Computed values

compound, space group, method, r2SCAN-calculated ε_inf, experimental value
AgC₂O₂, "C2/m, no. 12", DFT (r2SCAN), 4.28, -
TlCl, "Cmcm, no. 63", DFT (r2SCAN), 4.76, TlCl (Pm-3m): electronic permittivity = 5.1 (table mostly at 300 K)